BH3(ads) → BH2(ads) + H(ads) on Rh(111) at a B precoverage of 23.8 nm⁻², in-plane cell area 1.01 nm² by optB88-vdW//rev-vdW-DF2 (remark: the same calculation in rev-vdW-DF2 missed its lab check on clean surfaces' barriers; the surface itself rearranges; the layer rearranges into a lower form than its reference; an adsorbed state may be short-lived; the layer has a lower arrangement that the search missed; counts from the reactant's rearranged layer; the top may be too high, as its layer is in a higher form than the reactant's) -> transition-state energy relative to the adsorbed reactant 0.45 eV, transition-state energy relative to the separately adsorbed products 0.38 eV
reaction AlH(hfac)* → Al(hfac)* + H* on Ru(0001), hfac: hexafluoroacetylacetonate by rev-vdW-DF2 (remark: this method missed its lab check) -> transition-state energy relative to the adsorbed reactant 0.05 eV
reaction TiCp2* → Ti(Cp)* + (Cp)* on Si-terminated C54-TiSi2(111) by optB88-vdW//rev-vdW-DF2 (remark: the same calculation in rev-vdW-DF2 missed its lab check; DFT didn't follow the whole path) -> transition-state energy relative to the adsorbed reactant 0.84 eV
BH2OH* → BHOH* + H* on Mo(110) by rev-vdW-DF2 (remark: this method missed its lab check) -> transition-state energy relative to the adsorbed reactant 0.32 eV, transition-state energy relative to the gas-phase reactant -1.86 eV
the reaction Al(CH3)2F* → Al(CH3)2* + F* on Al/Rh-terminated RhAl(110) by r2SCAN+rVV10//rev-vdW-DF2 (remark: the same calculation in rev-vdW-DF2 missed its lab check) -> transition-state energy relative to the adsorbed reactant 1.05 eV, transition-state energy relative to the gas-phase reactant -0.96 eV
N(CH3)2(ads) → CH3NCH2(ads) + H(ads) on TiSi(210) (Si termination, b < c < a setting) by rev-vdW-DF2 (remark: this method missed its lab check) -> transition-state energy relative to the adsorbed reactant 0.96 eV
CH3CC* → CH2CC* + H* on Co(0001) by rev-vdW-DF2 (remark: this method missed its lab check) -> transition-state energy relative to the adsorbed reactant 0.72 eV
Al(N(CH3)2)F* → Al(N(CH3)2)* + F* on the Al/Ir-terminated IrAl(110) surface by r2SCAN+rVV10//rev-vdW-DF2 (remark: the same calculation in rev-vdW-DF2 missed its lab check) -> transition-state energy relative to the adsorbed reactant 1.41 eV
splitting of CHNH* into CH* and NH* on the TaSi2(10-12) surface with silicon as the outermost layer by RPBE//rev-vdW-DF2 -> transition-state energy relative to the adsorbed reactant 0.56 eV
elementary step *Al(CH3CH(CH2)CH3)(Me-amd) → *Al(Me-amd) + *CH3CH(CH2)CH3 over Al/Ni-terminated NiAl(110), Me-amd: N,N'-dimethylacetamidinate by r2SCAN+rVV10//rev-vdW-DF2 (remark: the same calculation in rev-vdW-DF2 missed its lab check) -> transition-state energy relative to the adsorbed reactant 0.80 eV
the reaction P2* → 2 P* on Ir(211) by RPBE//rev-vdW-DF2 (remark: a pose with a barely broken bond is lower) -> transition-state energy relative to the adsorbed reactant 0.02 eV
the reaction SiH2I* → SiH2* + I* on Si-terminated Mo3Si(110) by optB88-vdW//rev-vdW-DF2 (remark: the same calculation in rev-vdW-DF2 missed its lab check) -> transition-state energy relative to the adsorbed reactant 0.22 eV
CH3NHCH2* → CH3NHCH* + H* on W(110) by RPBE//rev-vdW-DF2 -> transition-state energy relative to the adsorbed reactant 0.57 eV
fragmentation Ta(NH2)Cl4(a) → TaCl4(a) + NH2(a) on (10-11)-oriented ε-TaN with nitrogen termination by rev-vdW-DF2 (remark: this method missed its lab check; a bond is so stretched that an adsorbate may be little more than its pieces) -> transition-state energy relative to the adsorbed reactant 0.28 eV
AlH2Cl_ads → AlHCl_ads + H_ads on aluminum-terminated theta-phase CuAl2(001) by optB88-vdW//rev-vdW-DF2 (remark: the same calculation in rev-vdW-DF2 missed its lab check) -> transition-state energy relative to the adsorbed reactant 0.32 eV, transition-state energy relative to the gas-phase reactant -1.41 eV
the reaction O2* → 2 O* on Ni-terminated δ-Ni2Si(100) (axes b < a < c) by RPBE//rev-vdW-DF2 (remark: it probably has a faster way to split) -> transition-state energy relative to the adsorbed reactant 0.11 eV, transition-state energy relative to the gas-phase reactant -1.04 eV
SiCl2N(C(CH3)(NCH3))(CH3)* → Me-amd* + SiCl2* on the Ni/Si-terminated NiSi(111) surface, Me-amd: N,N'-dimethylacetamidinate by rev-vdW-DF2 (remark: this method missed its lab check) -> transition-state energy relative to the adsorbed reactant 0.63 eV
the reaction CCCC* → CCC* + C* on Si-terminated tetragonal WSi2(112) by rev-vdW-DF2 (remark: this method missed its lab check; the surface itself rearranges; the barrier may be too low, as DFT didn't follow the whole path; the barrier may be far too high, as the path may not begin at the reactant's lowest pose) -> transition-state energy relative to the adsorbed reactant 1.62 eV
decomposition of adsorbed Al(CH3CH(CH2)CH3)Br2 to adsorbed AlBr2 and CH3CH(CH2)CH3 on aluminum-terminated Al3Ta(110) by r2SCAN+rVV10//rev-vdW-DF2 (remark: the same calculation in rev-vdW-DF2 missed its lab check; the top lies below the separated reactants or products) -> transition-state energy relative to the adsorbed reactant 0.53 eV, transition-state energy relative to the gas-phase reactant -1.80 eV
transfer of one N(CH3)2 group from adsorbed Al(N(CH3)2)2(acac) to the Al/Sc-terminated Al3Sc(111) surface to leave adsorbed Al(N(CH3)2)(acac), acac: acetylacetonate by r2SCAN+rVV10//rev-vdW-DF2 (remark: the same calculation in rev-vdW-DF2 missed its lab check) -> transition-state energy relative to the adsorbed reactant 0.95 eV, transition-state energy relative to the gas-phase reactant -1.22 eV